reduced-density amorphous InGaZnO4 (ρ = 5.24 g cm⁻³), O atom (bonded to 1 In, 1 Ga and 2 Zn; 3.99 Å from the defect) at interstitial H (charge -1; as a hydroxyl; nearest metals Zn at 2.5 Å, In at 2.7 Å, Zn at 2.7 Å, Ga at 3.0 Å and Zn at 3.2 Å) by HSE06 on r2SCAN geometries (remark: such values missed their lab check; a learned potential made the glass; metals trap two of the electrons, and in HSE06 such forms are almost never as stable as charge +1; includes a lasting rearrangement of the glass) → ¹⁷O C_Q 2.07 MHz